PBE+U predicts that tetragonal Eu2MnGe2O7 [No. 113] has a net magnetization of 1.58 μB per atom.
HSE06 predicts that a freestanding sheet of CoMoS2Se2 (uniaxially strained in-plane by -1.5%, normal to a shortest lattice vector) has a net magnetization of 0.17 μB per atom.
PBEsol predicts that tetragonal Sr2CoVO6 [No. 123] has a net magnetization of 0.20 μB per atom.
LDA predicts that rhombohedral SnMnO3 [No. 148] (keeping the CoMnO3 lattice) has a net magnetization of 0.41 μB per atom.
LDA+U gives cubic spinel NiRh2O4 (remark: not the ground state) a net magnetization of 0.00 μB per atom.
PBE+D2 gives trigonal Mn2Sb2O5 [No. 164] a net magnetization of 1.11 μB per atom.
PBEsol predicts that trigonal GeVCSn [No. 156] (keeping the GeTaCSn lattice) has a net magnetization of 0.35 μB per atom.
PBEsol predicts that a freestanding sheet of IrRuCl6 has a net magnetization of 0.12 μB per atom.
r2SCAN+rVV10 gives tetragonal RbCuVN2 [No. 115] a net magnetization of 0.20 μB per atom.
PBE predicts that cubic Co3NiPt4 [No. 229] has a net magnetization of 1.03 μB per atom.
LDA predicts that siderite (FeCO3) (biaxially strained by -1.6% in the (0001) plane) has a net magnetization of 0.80 μB per atom.
As measured, CoNi (Fm-3m) has a saturation moment per atom of 1.2 μB (extrapolated to 0 K and infinite field, magnetic induction). r2SCAN+rVV10 predicts that rhombohedral CoNi [No. 166] has a net magnetization of 1.26 μB per atom.